Calculated properties

At the r²SCAN level, chlorine at the Σ7 (21-30)[0001] symmetric tilt grain boundary in hcp ruthenium (one solute atom per 0.61 nm²) (remark: not checked against measurements; the host has moments that may be an artifact) shows a solute segregation energy at the fracture surface, lowest-energy site of both surfaces, relative to a substitutional site in bulk Ru (negative means attraction to the surface) of -6.72 eV.